Simulation summary

At the r2SCAN meta-GGA level, Hf2Pd2AlSb (space group I-42d) shows an effective e$_{33}$ along the optimum direction of 0.34 C/m2, a max. longitudinal piezo coefficient d of 2.3 pC/N, a maximum piezoelectric strain constant in shear of 4.2 pC/N, an absolute value of the hydrostatic piezoelectric charge coefficient of 0.0 pC/N, a max. longitudinal piezo voltage constant g of 11.7 mV m/N and a largest squared thickness coupling factor of 0.3 %.
At the r2SCAN+U and PBEsol+U level, GaNi$_{2}$S$_{3}$ (space group No. 9) shows an effective e$_{33}$ along the optimum direction of 0.45 C/m2, a max. longitudinal piezo coefficient d of 8.2 pC/N, a maximum piezoelectric strain constant in shear of 13.4 pC/N, an absolute value of the hydrostatic piezoelectric charge coefficient of 2.1 pC/N, a max. longitudinal piezo voltage constant g of 64.4 mV m/N and a largest squared thickness coupling factor of 1.4 %.
According to r2SCAN meta-GGA, AlGaZnSe$_{4}$ (space group No. 82) has an effective e$_{33}$ along the optimum direction of 0.09 C/m2, a max. longitudinal piezo coefficient d of 1.2 pC/N, a maximum piezoelectric strain constant in shear of 2.6 pC/N, an absolute value of the hydrostatic piezoelectric charge coefficient of 0.0 pC/N, a max. longitudinal piezo voltage constant g of 14.6 mV m/N and a largest squared thickness coupling factor of 0.1 %.
According to r2SCAN+rVV10 and r2SCAN, Al$_{4}$ZnS$_{7}$ (space group No. 31) has an effective e$_{33}$ along the optimum direction of 0.24 C/m2, a max. longitudinal piezo coefficient d of 3.0 pC/N, a maximum piezoelectric strain constant in shear of 8.2 pC/N, an absolute value of the hydrostatic piezoelectric charge coefficient of 1.5 pC/N, a max. longitudinal piezo voltage constant g of 55.9 mV m/N and a largest squared thickness coupling factor of 1.0 %.
According to r2SCAN meta-GGA, SrAg2SiSe2S2 (space group C2) has an effective e$_{33}$ along the optimum direction of 0.54 C/m2, a max. longitudinal piezo coefficient d of 15.6 pC/N, a maximum piezoelectric strain constant in shear of 31.8 pC/N, an absolute value of the hydrostatic piezoelectric charge coefficient of 5.8 pC/N, a max. longitudinal piezo voltage constant g of 106 mV m/N and a largest squared thickness coupling factor of 2.8 %.
At the r2SCAN+rVV10 and r2SCAN level, MgSr$_{2}$As$_{2}$ (space group No. 36) shows an effective e$_{33}$ along the optimum direction of 0.43 C/m2, a max. longitudinal piezo coefficient d of 12.3 pC/N, a maximum piezoelectric strain constant in shear of 19.9 pC/N, an absolute value of the hydrostatic piezoelectric charge coefficient of 2.3 pC/N, a max. longitudinal piezo voltage constant g of 94.4 mV m/N and a largest squared thickness coupling factor of 2.5 %.
According to r2SCAN+rVV10 and r2SCAN, P$_{2}$TeSe$_{6}$ (space group No. 146) has an effective e$_{33}$ along the optimum direction of 0.56 C/m2, a max. longitudinal piezo coefficient d of 25.5 pC/N, a maximum piezoelectric strain constant in shear of 61.2 pC/N, an absolute value of the hydrostatic piezoelectric charge coefficient of 3.7 pC/N, a max. longitudinal piezo voltage constant g of 94.8 mV m/N and a largest squared thickness coupling factor of 2.2 %.
At the r2SCAN and HSE06 level, Y$_{7}$GdO$_{12}$ (space group No. 24) shows an effective e$_{33}$ along the optimum direction of 0.00 C/m2, a max. longitudinal piezo coefficient d of 0.0 pC/N, a maximum piezoelectric strain constant in shear of 0.1 pC/N, an absolute value of the hydrostatic piezoelectric charge coefficient of 0.0 pC/N, a max. longitudinal piezo voltage constant g of 0.2 mV m/N and a largest squared thickness coupling factor of 0.0 %.